DFT results

r²SCAN run on NiP (#36), (311)-oriented surface, spin-unpolarized finished: specific surface energy = 1.10 J/m^2
r²SCAN run on PdMgBa (#129), (001)-oriented surface finished: specific surface energy = 0.22 J/m^2
r²SCAN run on IrW (#51), (001)-oriented surface finished: specific surface energy = 3.08 J/m^2
r²SCAN run on La3CSb (#62), (101)-oriented surface finished: specific surface energy = 0.79 J/m^2
r2SCAN+rVV10 run on Ga4La3Ra (#59), (001)-oriented surface finished: specific surface energy = 0.25 J/m^2
r²SCAN run on beta-SiB3, (301)-oriented surface (remark: may be polar) finished: specific surface energy = 2.28 J/m^2
r²SCAN run on CoBO3 (#167), (20-25)-oriented surface, spin-unpolarized (remark: may be polar) finished: specific surface energy = 1.81 J/m^2
r²SCAN run on Be2NiCo (#225), (110)-oriented surface, spin-unpolarized finished: specific surface energy = 3.00 J/m^2
r2SCAN+rVV10 run on YSi3 (Cmcm), (021) surface finished: specific surface energy = 1.15 J/m^2
r2SCAN+rVV10 run on In2C3N6 (#12), (13-1)-oriented surface finished: specific surface energy = 0.55 J/m^2
r2SCAN+rVV10 run on Al2CuPN4 (#82), (110)-oriented surface finished: specific surface energy = 3.00 J/m^2
r2SCAN+rVV10 run on Hf2CsP3 (#164), (0001)-oriented surface finished: specific surface energy = 0.55 J/m^2
r²SCAN run on Ta2LaNaO7 (#91), (112)-oriented surface finished: specific surface energy = 1.40 J/m^2
r²SCAN run on KSi2 (#164), (0001)-oriented surface finished: specific surface energy = 0.47 J/m^2
r²SCAN run on GaCdCuS3 (#8), (11-2)-oriented surface finished: specific surface energy = 0.54 J/m^2
r2SCAN+rVV10 run on MnP-type RhAs, (001)-oriented surface finished: specific surface energy = 1.18 J/m^2